Simulation summary

r²SCAN gives orthorhombic NaZnSb [Pnma] a K0 of 43 GPa.
HSE06 predicts that tetragonal ZnSi₇P₂ [P-4m2] has a cell volume per atom of 19.7 Å3/atom.